Calculated properties

ωB97M-V//r²SCAN+rVV10 run on amorphous HfO2 with 6.7 OH per nm², reaction HfCl4 → HfCl3* + Cl* at a full inhibitor layer of dichlorodimethylsilane (bound by SiMe2Cl2 + H* → SiC2H6Cl* + HCl; 3.3 per nm²), 1.19 nm² cell (remark: not checked against measurements; one patch of a glass that a learned potential made) finished: reaction energy from the separated reactants to the adsorbed products = 0.26 eV